Calculated properties

CaSrSSe (No. 160) was studied in sX-LDA, where its computed smallest direct gap equals 3.427 eV.
Within evGW0@r²SCAN, Cd3ZnTe4 (P-4m2) is found to have a computed smallest direct gap of 1.818 eV.
Ga2TeS (No. 186) (P = 4 GPa) was studied in DD-r²SCANH, where its computed smallest direct gap equals 1.536 eV.
Ag2MgGeSeTe3 (Cm) was studied in r2SCAN, where its computed smallest direct gap equals 0.340 eV.
HgCdZn2S3Se (No. 6) ((001) plane strained biaxially by -1.2%) was studied in LDA, where its computed smallest direct gap equals 0.357 eV.
Al3Ga2InAs4Sb2 (No. 8) (uniaxial strain ε = +1.5% along [100]) was studied in HISS, where its computed smallest direct gap equals 1.137 eV, its energy relative to the unstrained cell equals 1.879 meV/atom and its uniaxial stress, positive in tension equals 1.580 GPa.
BSiPN4 (No. 146) ((10-10) plane strained biaxially by +3%) was studied in sX-LDA, where its computed smallest direct gap equals 5.452 eV.
Within HSE06, Hf3SiO8 (Immm) is found to have a computed smallest direct gap of 4.343 eV.
Within PBEsol, Zn5S4Te (No. 82) is found to have a computed smallest direct gap of 1.780 eV.
Within LDA, TaNaN2 (No. 166) is found to have a computed smallest direct gap of 1.807 eV.
SnHfSSe3 (P3m1) was studied in HSE06+D3(BJ), where its computed smallest direct gap equals 2.002 eV.
SiGe (No. 187) (shear strain of +2.4% between the [0001] and [11-20] directions) was studied in HSE06, where its computed smallest direct gap equals 1.238 eV, its energy relative to the unstrained cell equals 2.048 meV/atom and its shear stress equals 1.279 GPa.